First-principles data

Crystal & System & Theory & Remark & Binding energy E$_{b}$ of the carbon 1s level with respect to the vacuum level of the surface without adsorbates (calibrated to one measured line) [eV] \\
\hline
clean m-HfO$_{2}$($\bar{1}$11) & C atom (bonded to N and 2 C; one of 2 alike) of intact adsorbed benzotriazole, surface coverage 0.76 nm⁻² & r2SCAN ΔSCF on r2SCAN+rVV10 geometries & its lab check passed, but had no case like this; at best metastable, as a reacted form is lower & 291.96 \\
α-cristobalite SiO2(101) with 2.4 OSiMe3 and 2.4 OH per nm² & C atom (in a molecule with no bond to the surface; bonded to H, C and N; 0.5 Å above the adsorbate-free surface's top heavy atom) of intact adsorbed imidazole, coverage 0.61 per nm² & r2SCAN ΔSCF on r2SCAN+rVV10 geometries & its lab check passed, but had no case like this; one of several forms of this termination & 290.75 \\
hydroxylated α-Al$_{2}$O$_{3}$(0001) surface with 15.3 bridging OH groups per nm² & C atom (in C4H10AlO4; bonded to 3 H and C; one of 2 alike) of the adsorbed product of the step O-AlMe(OiPr)* + O3 → O-Al(OiPr)(OOOMe)* (earlier: AlMe2(OiPr) monomer binds at O-H and loses Me as CH4), surface coverage 0.73 nm⁻² & PBEsol ΔSCF on r2SCAN+rVV10 geometries & its lab check passed, but had no case like this; the product may have lower forms & 289.01 \\